1. cyclo-CH(SiH₂)CHCHCHCH/NiSi(111) (Ni/Si termination): rev-vdW-DF2 (remark: this method missed its lab check) formation energy referenced to gas-phase SiH₄, CH₄ and H₂ 3.90 eV